Compound  Case  Theory  Remark  Result
gas-phase reaction MgCl(NH2) → MgCl + NH2  -  a collision-limit estimate on ωB97M(2)//PBE0-D3(BJ)  not checked against measurements  upper-bound log10 k(p→∞) at 200 °C, with k in s⁻¹ -20.1; upper-bound log10 k(p→∞) at 300 °C, with k in s⁻¹ -13.6; upper-bound log10 k(p→∞) at 400 °C, with k in s⁻¹ -9.1
gas-phase reaction ZrCl3(OAc) → ZrCl3 + OAc  -  a collision-limit estimate on PBE0-D3(BJ)  not checked against measurements  upper-bound log10 k(p→∞) at 200 °C, with k in s⁻¹ -35.7; upper-bound log10 k(p→∞) at 300 °C, with k in s⁻¹ -26.1; upper-bound log10 k(p→∞) at 400 °C, with k in s⁻¹ -19.5
gas-phase reaction GaF2 → GaF + F  -  a collision-limit estimate on CCSD(T)//PBE0-D3(BJ)  not checked against measurements  upper-bound log10 k(p→∞) at 200 °C, with k in s⁻¹ -14.2; upper-bound log10 k(p→∞) at 300 °C, with k in s⁻¹ -9.0; upper-bound log10 k(p→∞) at 400 °C, with k in s⁻¹ -5.4
gas-phase reaction SiCl2(NCMe) → SiCl2 + MeCN  NCMe: acetonitrile  a collision-limit estimate on ωB97M(2)//PBE0-D3(BJ)  not checked against measurements; at the collision or kT/h limit  upper-bound log10 k(p→∞) at 300 °C, with k in s⁻¹ 13.1
gas-phase reaction RhI3 → RhI2 + I  -  a collision-limit estimate on CCSD(T)//PBE0-D3(BJ)  not checked against measurements; a ground state's spin is unsure; a large T1 diagnostic; the program warned about an electronic state  upper-bound log10 k(p→∞) at 200 °C, with k in s⁻¹ -5.2; upper-bound log10 k(p→∞) at 300 °C, with k in s⁻¹ -1.4; upper-bound log10 k(p→∞) at 400 °C, with k in s⁻¹ 1.2
gas-phase reaction GaEt3(py) → GaEt3 + pyridine  py: pyridine  a collision-limit estimate on r2SCAN-D4//PBE0-D3(BJ)  not checked against measurements  upper-bound log10 k(p→∞) at 200 °C, with k in s⁻¹ 9.3; upper-bound log10 k(p→∞) at 300 °C, with k in s⁻¹ 10.9; upper-bound log10 k(p→∞) at 400 °C, with k in s⁻¹ 12.0
gas-phase reaction GaFCl2 → GaFCl + Cl  -  a collision-limit estimate on PBE0-D3(BJ)  not checked against measurements  upper-bound log10 k(p→∞) at 200 °C, with k in s⁻¹ -26.5; upper-bound log10 k(p→∞) at 300 °C, with k in s⁻¹ -18.9; upper-bound log10 k(p→∞) at 400 °C, with k in s⁻¹ -13.6
gas-phase reaction VEtCl3 → VCl3 + Et  -  a collision-limit estimate on PBE0-D3(BJ)  not checked against measurements  upper-bound log10 k(p→∞) at 200 °C, with k in s⁻¹ 1.8; upper-bound log10 k(p→∞) at 300 °C, with k in s⁻¹ 4.8; upper-bound log10 k(p→∞) at 400 °C, with k in s⁻¹ 6.9
gas-phase reaction HfCl2(NMe2)2 → HfCl2(NMe2) + NMe2  -  a collision-limit estimate on r2SCAN-D4//PBE0-D3(BJ)  not checked against measurements  upper-bound log10 k(p→∞) at 200 °C, with k in s⁻¹ -21.9; upper-bound log10 k(p→∞) at 300 °C, with k in s⁻¹ -14.7; upper-bound log10 k(p→∞) at 400 °C, with k in s⁻¹ -9.7
gas-phase reaction Hf(MeCp)(NMe2)3 → Hf(MeCp)(NMe2)2 + NMe2  -  a collision-limit estimate on ωB97M-V//PBE0-D3(BJ)  not checked against measurements  upper-bound log10 k(p→∞) at 200 °C, with k in s⁻¹ -21.3; upper-bound log10 k(p→∞) at 300 °C, with k in s⁻¹ -14.1; upper-bound log10 k(p→∞) at 400 °C, with k in s⁻¹ -9.0
gas-phase reaction PCl2(OtBu) → PCl2 + OtBu  -  a collision-limit estimate on r2SCAN-D4//PBE0-D3(BJ)  not checked against measurements  upper-bound log10 k(p→∞) at 200 °C, with k in s⁻¹ -17.0; upper-bound log10 k(p→∞) at 300 °C, with k in s⁻¹ -10.6; upper-bound log10 k(p→∞) at 400 °C, with k in s⁻¹ -6.1
gas-phase reaction SbMe2(NEtMe) → SbMe2 + NEtMe  -  a collision-limit estimate on PBE0-D3(BJ)  not checked against measurements  upper-bound log10 k(p→∞) at 200 °C, with k in s⁻¹ -3.2; upper-bound log10 k(p→∞) at 300 °C, with k in s⁻¹ 0.7; upper-bound log10 k(p→∞) at 400 °C, with k in s⁻¹ 3.5
gas-phase reaction Ta(iBu)Cl4 → TaCl4 + iBu  -  a collision-limit estimate on ωB97M(2)//PBE0-D3(BJ)  not checked against measurements  upper-bound log10 k(p→∞) at 200 °C, with k in s⁻¹ -4.9; upper-bound log10 k(p→∞) at 300 °C, with k in s⁻¹ -0.5; upper-bound log10 k(p→∞) at 400 °C, with k in s⁻¹ 2.5
gas-phase reaction AuCl(NCMe) → AuCl + MeCN  NCMe: acetonitrile  a collision-limit estimate on r2SCAN-D4//PBE0-D3(BJ)  not checked against measurements  upper-bound log10 k(p→∞) at 200 °C, with k in s⁻¹ -3.9; upper-bound log10 k(p→∞) at 300 °C, with k in s⁻¹ -0.1; upper-bound log10 k(p→∞) at 400 °C, with k in s⁻¹ 2.5
gas-phase reaction Si(OMe)3(OPh) → Si(OMe)3 + OPh  -  a collision-limit estimate on CCSD(T)//PBE0-D3(BJ)  not checked against measurements  upper-bound log10 k(p→∞) at 200 °C, with k in s⁻¹ -30.0; upper-bound log10 k(p→∞) at 300 °C, with k in s⁻¹ -21.3; upper-bound log10 k(p→∞) at 400 °C, with k in s⁻¹ -15.2
gas-phase reaction Mg(acac)2(py) → Mg(acac)2 + pyridine  acac: acetylacetonato, py: pyridine  a collision-limit estimate on ωB97M(2)//PBE0-D3(BJ)  not checked against measurements  upper-bound log10 k(p→∞) at 200 °C, with k in s⁻¹ 11.1; upper-bound log10 k(p→∞) at 300 °C, with k in s⁻¹ 12.4
the gas-phase reaction [ZrH4]2 → 2 ZrH4  -  a collision-limit estimate on CCSD(T)//PBE0-D3(BJ)  not checked against measurements  upper-bound log10 k(p→∞) at 200 °C, with k in s⁻¹ -4.1; upper-bound log10 k(p→∞) at 300 °C, with k in s⁻¹ -0.6; upper-bound log10 k(p→∞) at 400 °C, with k in s⁻¹ 1.9
gas-phase reaction BiF3 → BiF2 + F  -  a collision-limit estimate on ωB97M-V//PBE0-D3(BJ)  not checked against measurements  upper-bound log10 k(p→∞) at 200 °C, with k in s⁻¹ -29.8; upper-bound log10 k(p→∞) at 300 °C, with k in s⁻¹ -21.6; upper-bound log10 k(p→∞) at 400 °C, with k in s⁻¹ -15.9
gas-phase reaction [CuH]2 → 2 CuH  -  a collision-limit estimate on ωB97M-V//PBE0-D3(BJ)  not checked against measurements  upper-bound log10 k(p→∞) at 200 °C, with k in s⁻¹ 2.1; upper-bound log10 k(p→∞) at 300 °C, with k in s⁻¹ 4.4; upper-bound log10 k(p→∞) at 400 °C, with k in s⁻¹ 6.0
gas-phase reaction Pb(NEt2)2 → Pb(NEt2) + NEt2  -  a collision-limit estimate on PBE0-D3(BJ)  not checked against measurements  upper-bound log10 k(p→∞) at 200 °C, with k in s⁻¹ 1.2; upper-bound log10 k(p→∞) at 300 °C, with k in s⁻¹ 4.5; upper-bound log10 k(p→∞) at 400 °C, with k in s⁻¹ 6.8
the gas-phase reaction [Mg(OH)2]2 → 2 Mg(OH)2  -  a collision-limit estimate on r2SCAN-D4//PBE0-D3(BJ)  not checked against measurements  upper-bound log10 k(p→∞) at 200 °C, with k in s⁻¹ -12.9; upper-bound log10 k(p→∞) at 300 °C, with k in s⁻¹ -7.4; upper-bound log10 k(p→∞) at 400 °C, with k in s⁻¹ -3.5
gas-phase reaction SbCl2(NH2) → SbCl2 + NH2  -  a collision-limit estimate on r2SCAN-D4//PBE0-D3(BJ)  not checked against measurements  upper-bound log10 k(p→∞) at 200 °C, with k in s⁻¹ -11.8; upper-bound log10 k(p→∞) at 300 °C, with k in s⁻¹ -6.7; upper-bound log10 k(p→∞) at 400 °C, with k in s⁻¹ -3.1
gas-phase reaction PtCl4 → PtCl3 + Cl  -  a collision-limit estimate on PBE0-D3(BJ)  not checked against measurements; the functionals disagree widely  upper-bound log10 k(p→∞) at 200 °C, with k in s⁻¹ -3.8; upper-bound log10 k(p→∞) at 300 °C, with k in s⁻¹ -0.1; upper-bound log10 k(p→∞) at 400 °C, with k in s⁻¹ 2.4
gas-phase reaction InHBr2 → InHBr + Br  -  a collision-limit estimate on CCSD(T)//PBE0-D3(BJ)  not checked against measurements  upper-bound log10 k(p→∞) at 200 °C, with k in s⁻¹ -19.8; upper-bound log10 k(p→∞) at 300 °C, with k in s⁻¹ -13.4; upper-bound log10 k(p→∞) at 400 °C, with k in s⁻¹ -9.0
gas-phase reaction BiH2(OiPr) → BiH2 + OiPr  -  a collision-limit estimate on CCSD(T)//PBE0-D3(BJ)  not checked against measurements  upper-bound log10 k(p→∞) at 200 °C, with k in s⁻¹ -8.2; upper-bound log10 k(p→∞) at 300 °C, with k in s⁻¹ -3.6; upper-bound log10 k(p→∞) at 400 °C, with k in s⁻¹ -0.3
gas-phase reaction AlI3 → AlI2 + I  -  a collision-limit estimate on ωB97M(2)//PBE0-D3(BJ)  not checked against measurements  upper-bound log10 k(p→∞) at 200 °C, with k in s⁻¹ -18.7; upper-bound log10 k(p→∞) at 300 °C, with k in s⁻¹ -12.4; upper-bound log10 k(p→∞) at 400 °C, with k in s⁻¹ -8.1
gas-phase reaction SiH(NMe2)3 → SiH(NMe2)2 + NMe2  -  a collision-limit estimate on ωB97M(2)//PBE0-D3(BJ)  not checked against measurements  upper-bound log10 k(p→∞) at 200 °C, with k in s⁻¹ -24.7; upper-bound log10 k(p→∞) at 300 °C, with k in s⁻¹ -16.8; upper-bound log10 k(p→∞) at 400 °C, with k in s⁻¹ -11.2
gas-phase reaction [InCl2(OEt)]2 → 2 InCl2(OEt)  -  a collision-limit estimate on r2SCAN-D4//PBE0-D3(BJ)  not checked against measurements  upper-bound log10 k(p→∞) at 200 °C, with k in s⁻¹ -5.7; upper-bound log10 k(p→∞) at 300 °C, with k in s⁻¹ -1.1; upper-bound log10 k(p→∞) at 400 °C, with k in s⁻¹ 2.1
gas-phase reaction SnH2(NMe3) → SnH2 + NMe3  -  a collision-limit estimate on r2SCAN-D4//PBE0-D3(BJ)  not checked against measurements  upper-bound log10 k(p→∞) at 200 °C, with k in s⁻¹ 5.5; upper-bound log10 k(p→∞) at 300 °C, with k in s⁻¹ 7.5; upper-bound log10 k(p→∞) at 400 °C, with k in s⁻¹ 8.9
gas-phase reaction AuMe3(PF3) → AuMe3 + PF3  -  a collision-limit estimate on ωB97M(2)//PBE0-D3(BJ)  not checked against measurements  upper-bound log10 k(p→∞) at 200 °C, with k in s⁻¹ 5.7; upper-bound log10 k(p→∞) at 300 °C, with k in s⁻¹ 7.9; upper-bound log10 k(p→∞) at 400 °C, with k in s⁻¹ 9.4
the gas-phase reaction Cu(hfac)(PMe3) → Cu(hfac) + PMe3  hfac: hexafluoroacetylacetonato  a collision-limit estimate on PBE0-D3(BJ)  not checked against measurements  upper-bound log10 k(p→∞) at 200 °C, with k in s⁻¹ -4.1; upper-bound log10 k(p→∞) at 300 °C, with k in s⁻¹ -0.3; upper-bound log10 k(p→∞) at 400 °C, with k in s⁻¹ 2.5
the gas-phase reaction WOF4(AsH3) → WOF4 + AsH3  -  a collision-limit estimate on ωB97M-V//PBE0-D3(BJ)  not checked against measurements; at the collision or kT/h limit  upper-bound log10 k(p→∞) at 400 °C, with k in s⁻¹ 13.1